First-principles data

the gas-phase ion-pair formation e⁻ + IrOF → IrO⁺ + F⁻ + e⁻ was studied in r²SCAN-D4//ωB97X-D3(BJ) (remark: not checked against measurements), where its thermodynamic energy threshold E_thr at 0 K equals 11.29 eV.
the SiCl(NCO) + Cl⁻ channel of DEA to gaseous SiCl₂(NCO) was studied in CCSD(T)//ωB97X-D3(BJ) (remark: not checked against measurements), where its thermodynamic energy threshold E_thr at 0 K equals -0.70 eV.
the gas-phase dissociative ionization e⁻ + cod → C8H11⁺ (SMILES [CH]1/C=C\CC/C=C\C1) + H + 2 e⁻ (parent molecule: 1,5-cyclooctadiene) was studied in ωB97M-V//ωB97X-D3(BJ), where its thermodynamic energy threshold E_thr at 0 K equals 10.36 eV.
the gas-phase dissociative ionization e⁻ + GeH2(GeH3) → GeH(GeH3)⁺ + H + 2 e⁻ was studied in B2GP-PLYP-D3(BJ)//ωB97X-D3(BJ) (remark: not checked against measurements), where its thermodynamic energy threshold E_thr at 0 K equals 10.58 eV.
the gas-phase ion-pair formation e⁻ + Mg(NH2)(NEtMe) → Mg(NH2)⁻ + NEtMe⁺ (rearranged) + e⁻ was studied in B2GP-PLYP-D3(BJ)//ωB97X-D3(BJ) (remark: not checked against measurements), where its thermodynamic energy threshold E_thr at 0 K equals 7.17 eV.
Within ωB97M-V//ωB97X-D3(BJ), the gas-phase dissociative ionization e⁻ + SnCl3(OPh) → SnCl2(OPh)⁺ (rearranged) + Cl + 2 e⁻ (remark: not checked against measurements) is found to have a thermodynamic energy threshold E_thr at 0 K of 10.82 eV.
Within B2GP-PLYP-D3(BJ)//ωB97X-D3(BJ), dissociative electron ionisation of an isolated CH₂=CF molecule into F⁺, neutral CH₂C and 2 outgoing electrons (parent molecule: 1-fluorovinyl radical) (remark: not checked against measurements) is found to have a thermodynamic energy threshold E_thr at 0 K of 21.27 eV.
InFBr⁺ formation from gas-phase InFBr₂ (e⁻ + InFBr₂ → InFBr⁺ + Br + 2e⁻) was studied in B2GP-PLYP-D3(BJ)//ωB97X-D3(BJ) (remark: not checked against measurements), where its thermodynamic energy threshold E_thr at 0 K equals 11.45 eV.